PBEsol on HSE06 geometries run on bixbyite In2O3 in Ia-3, vanadium (V, which isn't a vacancy) on In's site, charge 0, spin 1, on the In site with 6 O at a mean 2.19 Å, about C2 symmetry, nucleus: In with 6 O at 2.13 to 2.24 Å, 3.82 Å from the atom with the most spin, mean of 2 alike (remark: the isotropic part lacks core polarization) finished: ¹¹⁵In isotropic hyperfine constant = 39.7 MHz, ¹¹⁵In anisotropic HF coupling A_aniso (A∥ = A_iso + 2A_aniso) = 0.55 MHz
PBEsol on HSE06 geometries run on InGaZnO4 in P2/m, Hf on In's site next to a vacancy of In, Ga and Zn ordered in rows, charge -1, spin 1/2, on the In site with 6 O at a mean 2.19 Å and the In site with 6 O at a mean 2.19 Å, about C1 symmetry, nucleus: In with 6 O at 2.11 to 2.26 Å, 3.99 Å from the atom with the most spin (remark: the isotropic part lacks core polarization) finished: ¹¹⁵In isotropic hyperfine constant = -13.1 MHz, ¹¹⁵In anisotropic HF coupling A_aniso (A∥ = A_iso + 2A_aniso) = 0.12 MHz
HSE06 run on zinc-blende InP, hydrogen–boron defect pair (H_i–B_In), charge 0, spin 1/2, about C3v symmetry, nucleus: In with 4 P at 2.56 to 2.57 Å, 10.76 Å from the atom with the most spin, mean of 3 alike (remark: this charge is never the stable one; the isotropic part lacks core polarization) finished: ¹¹⁵In isotropic hyperfine constant = 6.83 MHz, ¹¹⁵In anisotropic HF coupling A_aniso (A∥ = A_iso + 2A_aniso) = 0.31 MHz